Simulation summary

## threefold-coordinated C atom with one dangling bond and three Si neighbours, near the interface between SiO₂ and the polar (0001) and (000-1) faces of 4H-SiC (model no. 3), 0.8 Å into the 4H-SiC from interface 2, the C face, (000-1), of 4H-SiC against SiO2, total charge 0, reaction: C• + H2 → C-H + H
r²SCAN + transition-state theory with a kT/h prefactor results
remark: one path at one site in one model; the same calculation in HSE06 missed its lab check
log10 of the zero-point-corrected forward rate per second (at 125 °C): 6.4
log10 of the zero-point-corrected forward rate per second (at 400 °C): 9.3
log10 of the zero-point-corrected reverse rate per second (at 125 °C): 7.8
log10 of the zero-point-corrected reverse rate per second (at 400 °C): 10.1

## low-density amorphous InGaZnO₄ (4.75 g/cm³), Ga atom (neighbours O at 1.85, 1.85, 1.87 and 1.88 Å; nearest metal In at 3.06 Å; 3.54 Å from the defect) at an O vacancy holding one H (charge 0; as H on metal; the missing O was bonded to 2 In and 1 Ga; nearest metals Ga at 1.7 Å, In at 2.7 Å, Zn at 3.3 Å, Ga at 3.3 Å and In at 3.4 Å)
DFT (r2SCAN) results
remark: a learned potential made the glass
net s spin on the atom (in its PAW sphere): 0.004 electrons
net p spin on the atom (in its PAW sphere): 0.000 electrons
net d spin on the atom (in its PAW sphere): 0.002 electrons

## diamond-cubic Ge (Fd-3m), B on Ge's site next to interstitial F, at the measured lattice, charge 0, atom: F with 1 B at 1.50 Å and 1 Ge at 1.97 Å, part of the defect
HSE06 ΔSCF on r²SCAN geometries results
remark: such values missed their lab check, which had only other elements; one k-point can split like atoms by about 0.3 eV
core-level F 1s binding-energy shift (relative to interstitial F at charge -1): 4.34 eV

## Si, Hᵢ-Ag_{Si}, net spin 1 μB at charge -1 and 0 μB at charge -2
hybrid DFT (HSE06) results
remark: one charge would lose its carrier to a band; this level is far from its measurements; from an extrapolated curve; such barriers missed their lab check, and real ones can be far lower
classical capture barrier from the configuration-coordinate curves (hole capture at charge -2): 2.43 eV

## bare RuAl(110) surface, S atom (bonded to H and C, and to 2 Ru of the surface) of intact adsorbed EtSH, coverage 1.00 per nm²
r²SCAN ΔSCF on r²SCAN+rVV10 geometries results
remark: not checked against measurements; at best metastable, as a reacted form is lower
core-level S 2p3/2 binding-energy shift (relative to S bonded to H and C in gaseous EtSH, after adding the adsorbate-free surface's work function): -0.31 eV
initial-state part of the S 2p3/2 shift (relative to S bonded to H and C in gaseous EtSH, after adding the adsorbate-free surface's work function): 3.07 eV
final-state (screening) part of the S 2p3/2 shift (relative to S bonded to H and C in gaseous EtSH, after adding the adsorbate-free surface's work function): -3.38 eV

## gas-phase ion-pair formation e⁻ + MeOCH2CH2OMe → CH2OMe⁺ + CH2OMe⁻ (rearranged) + e⁻, parent molecule: 1,2-dimethoxyethane
r²SCAN-D4//ωB97X-D3(BJ) results
remark: not checked against measurements
thermochemical threshold energy at 0 K: 8.59 eV

## gaseous Ru(C6H6)(chd), name: (benzene)(1,3-cyclohexadiene)ruthenium
binary-encounter-Bethe (BEB) theory on Hartree-Fock orbitals with an ωB97M-V threshold results
remark: not checked against measurements; Hartree-Fock's electronic state may differ from DFT's
electron-impact ionization rate coefficient (Maxwellian electrons, kT = 2 eV): 1.9e-15 m³/s
electron-impact ionization rate coefficient (Maxwellian electrons, kT = 3 eV): 1.1e-14 m³/s
electron-impact ionization rate coefficient (Maxwellian electrons, kT = 5 eV): 5.4e-14 m³/s
electron-impact ionization rate coefficient (Maxwellian electrons, kT = 10 eV): 2.5e-13 m³/s

## reaction 4 AlH3(N(CH3)3)(g) + RuOF4(g) → Ru(s) + 4 AlF(g) + 4 N(CH3)3(g) + 5 H2(g) + H2O(g)
CCSD(T) with measured sublimation enthalpies results
reaction enthalpy at 298 K: -5.65 eV

## pristine copper (111) substrate, C atom (bonded to H and 2 C; one of 2 alike) of intact adsorbed thiophene, coverage 1.14 per nm²
PBEsol ΔSCF on r²SCAN+rVV10 geometries results
remark: its lab check passed, but had no case like this
core-level C 1s binding energy (from the Fermi level, calibrated to one measured line): 284.65 eV

## Co(CO)₄ adsorbed on the Co/Si-terminated CoSi₂(110) surface
detailed balance with unit sticking on r²SCAN+rVV10//rev-vdW-DF2 results
remark: the same calculation in rev-vdW-DF2 missed its lab check on binding energies; a pose with a barely broken bond is lower; some starts fell apart, so it may be short-lived
log10 of the desorption rate constant in s⁻¹ (200 °C): -1.8
log10 of the desorption rate constant in s⁻¹ (300 °C): 1.8
log10 of the desorption rate constant in s⁻¹ (400 °C): 4.3

## the gas-phase dissociative ionization e⁻ + RuI(CO)3 → Ru(CO)3 + I⁺ + 2 e⁻
ωB97M-V//ωB97X-D3(BJ) results
remark: not checked against measurements; includes a large, rough spin-orbit shift
thermochemical threshold energy at 0 K: 12.90 eV

## perovskite-type SrHfO₃ with 2 Y on the Hf sublattice and 1 vacancy on the O sublattice per 8 formula units, lowest arrangement found, stress-free, space group Pm, pseudocubic axes a ≤ b ≤ c, single domain at 0 K and fixed strain
DFT-PBEsol results
remark: the same calculation in r2SCAN+rVV10 missed its lab check
mean static permittivity: 29.3
static permittivity along a: 35.5
static permittivity along b: 25.9
static permittivity along c: 26.6

## hydroxylated α-Al₂O₃(0001) surface with 15.3 bridging OH groups per nm², Mg atom (in C5H5Mg; bonded to 5 C, and to 3 O of the surface) of the adsorbed product of the step O-H* + MgCp2 → O-Mg(C5H5)* + CpH, coverage 0.73 per nm²
HSE06 ΔSCF on r²SCAN+rVV10 geometries results
remark: its lab check passed, but had no case like this; its calibration, in a metal, may not carry over; the product may have lower forms
core-level Mg 2p3/2 binding energy (from the vacuum level of the adsorbate-free surface, calibrated to one measured line): 53.89 eV

## a-In–Ga–Zn–O with cation ratio In:Ga:Zn = 2:3:1, In atom (bonded to 5 O and 1 H; to 6 O without the defect; 1.94 Å from the defect) at an O vacancy holding one H (charge +1; as H on metal; the missing O was bonded to 1 In and 2 Ga; nearest metals Ga at 2.0 Å, In at 2.0 Å, Ga at 2.4 Å, Ga at 3.5 Å and Zn at 3.5 Å)
HSE06 on r²SCAN geometries results
remark: such values missed their lab check, which had only other elements; a learned potential made the glass
quadrupole coupling C_Q of ¹¹⁵In: 204 MHz

## Zr(NMe2)4 adsorbed on fluorinated β-Ga2O3(010), with 2.9 terminal F and 8.7 bridging F per nm², coverage 0.73 per nm², intact
rev-vdW-DF2//r²SCAN+rVV10 results
remark: not checked against measurements; the surface is metastable, as it has a lower form; a bond of the surface opens
adsorption energy (negative if bound): -3.47 eV

## amorphous Ga-Zn oxide (Ga:Zn = 1:2), metal with a share of the trapped electrons at interstitial H (charge -1; with two electrons trapped on metals)
LAK ΔSCF on r²SCAN geometries results
remark: not checked against measurements; a learned potential made the glass; without the cell's charged background, about 0.2 eV higher per unit of positive charge; some sites may ionize in a larger cell; some sites include a lasting rearrangement of the glass; most sites are probably less stable than at charge +1
core-level Ga 2p binding-energy shift (relative to its element's mean in the defect-free film, mean over 5 sites where that is Ga): -0.95 eV
core-level Ga 2p binding-energy shift (relative to its element's mean in the defect-free film, lowest of 5 sites where that is Ga): -1.29 eV
core-level Ga 2p binding-energy shift (relative to its element's mean in the defect-free film, highest of 5 sites where that is Ga): -0.63 eV
core-level Zn 2p binding-energy shift (relative to its element's mean in the defect-free film, mean over 9 sites where that is Zn): -0.19 eV
core-level Zn 2p binding-energy shift (relative to its element's mean in the defect-free film, lowest of 9 sites where that is Zn): -0.48 eV
core-level Zn 2p binding-energy shift (relative to its element's mean in the defect-free film, highest of 9 sites where that is Zn): 0.21 eV

## a free-standing (101) film of 2 cation layers cut from tetragonal (P42/nmc) ZrO2, indexed on a 3.6 × 3.6 × 5.2 Å cell, bare
r²SCAN+rVV10 results
remark: the same calculation in HSE06 missed its lab check; the k-mesh can miss a band edge
ionisation energy (from the bulk band edge, mean of both faces): 7.61 eV

## gas-phase DEA pathway of SbH₂(SH) with SbH₂⁻ as the ionic fragment and SH as the neutral fragment
PBE0-D3(BJ)//ωB97X-D3(BJ) results
remark: not checked against measurements
thermochemical threshold energy at 0 K: 1.22 eV

## reaction Ti(CH3CH(CH3)O)* → Ti* + CH3CH(CH3)O* on Si-terminated C49-TiSi2(021) (axes a < c < b)
RPBE//rev-vdW-DF2 results
remark: this method puts whole depositions too far uphill
reaction energy (each species adsorbed separately): 0.87 eV

## a-In–Ga–Zn–O with cation ratio In:Ga:Zn = 1:1:2, Ga atom (bonded to 4 O at 1.82 to 1.91 Å), defect-free, quenched sample 5
r²SCAN with semicore states results
remark: such values missed their lab check; a learned potential made the glass
quadrupole coupling C_Q of ⁷¹Ga: 18.4 MHz

## wurtzite-type ZnO, (0001) film at +1% biaxial strain
r²SCAN+rVV10 results
remark: not checked against measurements
electromechanical coupling kt²: 11.0 %

## the reaction CH3C(C)C(CH)CH3* → CH3C(C)CCH3* + CH* on Ru/Si-terminated CsCl-type RuSi(110)
rev-vdW-DF2 results
remark: not checked against measurements
reaction energy (each species adsorbed separately): 0.35 eV

## aqueous [NiCl3(H2O)3], octahedral, doublet
ωB97M-V/SMD//B3LYP-D4 with no outer waters results
remark: spin-contaminated
lowest Wiberg bond order from Ni to Cl: 0.41
highest Wiberg bond order from Ni to Cl: 0.51
lowest Wiberg bond order from Ni to water: 0.16
highest Wiberg bond order from Ni to water: 0.20

## an isolated pair of neutral Zr and Bi atoms, lowest electronic state found, the interaction energy over the bare nuclei's repulsion
scalar-relativistic r²SCAN results
remark: not checked against measurements; r2SCAN's free Zr atom has a configuration that isn't the lowest in CCSD(T); lacks spin-orbit coupling, which matters here
screening function (1.1 Å apart): 0.00456
screening function (1.2 Å apart): 0.00336
screening function (1.3 Å apart): 0.00247
screening function (1.4 Å apart): 0.00181
screening function (1.5 Å apart): 0.00132
screening function (1.6 Å apart): 0.000956